calcium copper iron phosphide (CaCuFeP2) [I-4m2, #119]
functional: vdW-DF2
remark: not the ground state; doubtful: it relaxed to a cell whose proportions differ from the given one's by over 8%
density of states within about 0.2 eV of the Fermi level: 0.576 states/eV per atom
spin polarisation near the Fermi level: -25.43 %
largest spin moment on one atom: 2.090 μB

BaRuPF [P4/nmm], +1% uniaxial strain along [100]
functional: DFT-r2SCAN
density of states within about 0.2 eV of the Fermi level: 0.262 states/eV per atom
energy relative to the unstrained cell: 0.736 meV/atom
uniaxial stress, positive in tension: 1.189 GPa